Computed values

[HSE06-D3(BJ)//r2SCAN+rVV10] Ge(111):H (1 H per top Ge), etch step (*Ge)GeI3 → *GeI + GeI2(g) (GeI2 leaving), 1.25 nm² cell (remark: r2SCAN+rVV10 missed its lab check on desorption): reaction energy (to the separated products) = 1.27 eV, desorption energy of the gaseous product = 0.91 eV
[optB88-vdW//rev-vdW-DF2] decomposition of adsorbed SiCl(CH3)2 to adsorbed SiClCH3 and adsorbed CH3 on the Ru(0001) surface (remark: not checked against measurements): reaction energy (each species adsorbed separately) = -0.30 eV
[HSE06-D3(BJ)//r2SCAN+rVV10] OH-covered Cu2O(100) (5.6 bridging OH per nm²), a model for native Cu oxide, reaction O-H* + Ru(C6H6)(chd) → O-Ru(C6H6)(chd·H)* (Ru(C6H6)(chd) = (benzene)(1,3-cyclohexadiene)ruthenium), 1.43 nm² cell (remark: not checked against measurements): reaction energy (from the separated reactants to the adsorbed products) = -0.07 eV
[rev-vdW-DF2] reaction Rh(hfac)(CO)2* → Rh(CF3C(O)CC(CF3)O)(CO)2* + H* on Rh(111), hfac: hexafluoroacetylacetonate (remark: this method puts whole depositions too far uphill): reaction energy (each species adsorbed separately) = 0.29 eV